Simulation summary

monoclinic HfMo2O8 (No. 15) by DFT-HSE06 => computed least direct gap 4.45 eV, computed band gap with spin-orbit coupling 4.38 eV
KAuIn3Pb (Cmcm) by DFT-r2SCAN => bulk modulus 42 GPa
CaMg5MnO8 (Immm) by DFT-HSE06 => computed band gap 4.27 eV
ScSiSe (No. 129) by r2SCAN+rVV10 => volume 18.6 Å³/atom
BaHfSeS2 (No. 62) by DFT-r2SCAN => density 5.96 g/cm³, energy above competing phases 24 meV/atom, cohesive energy 5.44 eV/atom
Ag11GaMoAs3Se16 (Pm) by r2SCAN+rVV10 => net moment 0.00 μB/atom
Zr9C6As4 (R-3m), (10-11) surface by DFT-r2SCAN (remark: perhaps lowered by a distortion) => surface energy 1.61 J/m2
KY3O4F2 (No. 164) by r2SCAN+rVV10 => computed band gap 3.82 eV
Ta4C3N (No. 221) by DFT-r2SCAN => density 14.63 g/cm³, energy above competing phases 81 meV/atom, cohesive energy 8.17 eV/atom, states at Fermi level 0.33 per eV per atom
Li4Mg5Zn16Se21Cl4 (No. 119) by DFT-HSE06 => computed least direct gap 2.70 eV
hafnium copper arsenide HfCu2As2 (No. 164), (01-13) surface plane by DFT-r2SCAN => work function 4.52 eV
sodium titanium tantalum nitride NaTiTa2N4 (No. 166) by DFT-r2SCAN => volume 11.0 Å³/atom